Calculated properties

crystal; system; functional; remark; result
α-cristobalite SiO2(101) surface with 4.9 F atoms per nm²; one impact of a neutral 25 eV Ar atom, vertical incidence, aimed 0.1 Å from the highest Si, line passing 0.72 Å from an F at z = +1.3 Å and 0.10 Å from an Si at z = −0.1 Å (z up from the top), slab 0 K, depth below the host's top atom, negative above; r²SCAN molecular dynamics; one trajectory, not a mean; "kinetic energy of the projectile (at 1.2 fs) 25.01 eV; kinetic energy of the projectile (at 7.1 fs) 24.85 eV; kinetic energy of the projectile (at 13 fs) 23.17 eV; kinetic energy of the projectile (at 20.4 fs) 13.16 eV; kinetic energy of the projectile (at 30.8 fs) 7.17 eV; kinetic energy of the projectile (at 44.4 fs) 2.33 eV"
pristine Si(100) in the p(2×2) asymmetric-dimer structure; one impact of a neutral 25 eV C atom, incident perpendicular to a 0 K slab, targeted 0.1 Å from the uppermost Si atom, undeflected path passing 0.10 Å from a top Si atom and 1.82 Å from one 1.4 Å below the top, depths positive below and negative above the uppermost host atom; r²SCAN molecular dynamics; one trajectory, not a mean; "kinetic energy of the projectile (at 22.1 fs) 4.85 eV; kinetic energy of the projectile (at 29.5 fs) 4.35 eV"